DFT results

trigonal CeLi₂As₂ in P3̄m1, No. 164 was studied in DFT-r2SCAN, where its mean Bader atomic volume of lithium equals 3.9 Å³, its mean Bader atomic volume of cerium equals 20.5 Å³ and its mean Bader atomic volume of arsenic equals 39.7 Å³.